Simulation summary

crystal & space group & method & volume [Å³ per atom] \\
\hline
NiH3 & Pm-3m & PBEsol & 4.6 \\